DFT results

ordered SnS1.6Se0.4 [C2/m] by PET-MAD-S 1.6+D3(BJ) (machine-learned potential) (remark: without LO-TO splitting) => highest optical phonon frequency at Γ 343 cm^-1